B4P2AsSb [No. 160], neutral phosphorus vacancy (site 2 of 2), 72 atoms/cell
functional: DFT-r2SCAN
total spin moment per cell: 1.006 Bohr magnetons
maximum local spin moment: 0.213 Bohr magnetons